When S at the Σ3 (111)[1-10] symmetric tilt grain boundary in bcc Mo (interstitial, 5.82 solute atoms per nm²) is calculated with LAK + Landauer transport (remark: the same calculation in r2SCAN missed its lab check on pure metals' clean boundaries; the solute changed the boundary's structure; may not be converged), the specific resistance added to the clean boundary's is 0.6 fΩ m², the specific resistance is 1.41 fΩ m², the mean electron reflection probability is 62.1 % and the Landauer conductance per area is 0.4409 ×10¹⁵ S/m². When the reaction O-GaMe2* + NH2 → O-GaMe(CH2)* + NH3 (hydrogen abstraction by a radical; following O-H* + GaMe3 → O-GaMe2* + CH4; the grafted Ga is bonded to one O and one OH of the surface) on α-cristobalite SiO<sub>2</sub>(101) surface with 4.9 single silanol groups/nm² (1.63 nm² cell) is calculated with r2SCAN+rVV10 (remark: not checked against measurements; no other adsorption site was searched), the adsorption energy before reaction (negative if bound) is -0.55 eV.